Calculated properties

orthorhombic InCaI$_3$ (No. 63) by r2SCAN meta-GGA -> ΔH$_f$ -1.46 eV atom⁻¹